First-principles data

| formula | space group | system | functional | remark | substitutional energy [eV] |
|---|---|---|---|---|---|
| monoclinic CoGe$_4$Ni$_7$ | No. 6 | point defect Ag$_{\mathrm{Ni}}$ (site 2 of 7), 1 out of 14 | PBEsol | - | 1.7 |
| Cd3Zn5S5Se3 | Cm | Br substituting for Se (next to 2 Cd and 2 Zn), 1 in 6 | r2SCAN | - | 1.4 |
| monoclinic scandium(III) selenide | No. 12 | point defect I$_{\mathrm{Se}}$ (site 1 of 2), 1 out of 18 | r2SCAN | doubtful | 0.9 |
| monoclinic sodium permanganate | No. 14 | point defect Cr$_{\mathrm{Mn}}$, 1 out of 4 | r2SCAN+rVV10 | doubtful: it relaxed to a cell whose proportions differ from the given one's by over 8% | -0.5 |
| cubic Ag$_2$MgZn | No. 225 | point defect Ga$_{\mathrm{Mg}}$, 1 out of 8 | PET-MAD-S 1.6 (machine-learned potential) | - | 0.6 |
| Sc2VAlO6 | R3 | Mn substituting for V, 1 in 4 | PBEsol | - | 1.7 |
| monoclinic InN$_6$Sc$_2$Y$_3$ | No. 12 | point defect La$_{\mathrm{Y}}$ (site 1 of 2), 1 out of 9 | PBEsol | doubtful: the cells may differ in a second way, such as a distortion that only some of them made, so their differences needn't come from the stated change | 1.7 |
| hexagonal Ir$_3$Mo | No. 194 | point defect Ni$_{\mathrm{Ir}}$, 1 out of 18 | PBEsol | - | 0.5 |